Computed values

| Formula | Symmetry | Method | Unscreened Drude plasma energy [eV] | Smallest eigenvalue of the unscreened plasma frequency tensor [eV] | Lowest-energy plasmon [eV] | Solar energy absorption of an opaque layer [%] | Visible light transmittance of a 10 nm film [%] | Width of the photon-energy range with hyperbolic dispersion [eV] |
|---|---|---|---|---|---|---|---|---|
| YSbTe | P4/nmm | r²SCAN+rVV10 | 4.44 | 0.79 | 15.93 | 51 | 49 | 0.71 |